Simulation summary

At the r²SCAN+rVV10 with HSE06 band edges level, the 2D heterostructure ZrSSe/MoSSe shows a conduction band step from MoSSe to ZrSSe of -1.25 eV.
According to r²SCAN+rVV10, cubic Ge(110) covered by tetragonal ZnF2(100) has an ideal work of separation of 1.16 J/m², a shortest distance across the interface of 1.87 Å and an interfacial dipole of 0.465 eV.
At the r²SCAN+rVV10 with HSE06 band edges level, cubic ZnSe(110)/rhombohedral BaTiO3(11-20) shows a valence band step from BaTiO3 to ZnSe of 2.71 eV and a conduction band step from BaTiO3 to ZnSe of 1.38 eV.
According to r²SCAN+rVV10, cubic AlP(100) covered by cubic CdS(110) has a shortest distance across the interface of 2.16 Å and an interfacial dipole of -1.02 eV.